crystal; space group; case; method; remark; result
Co2VAsO7; Cm; -; PBE+U; -; max. atomic spin moment ms 2.730 μB
AsIn4P3; Pmm2, No. 25; -; LDA; without LO-TO splitting; ω_max(Γ) 333 cm⁻¹
In2SeTe; Cm, No. 8; under +2.25% shear between [001] and [010]; PBE0@PBE; -; theoretical smallest direct gap 1.442 eV
Mo2W; P-3m1, No. 164; -; PBE; -; "crystallographic density Dx 13.10 g/cm^3; mean nearest-neighbour distance 2.740 Å; length of lattice vector a 4.477 Å; c 2.744 Å; average nearest-neighbor distance at the 8-coordinate W site 2.744 Å"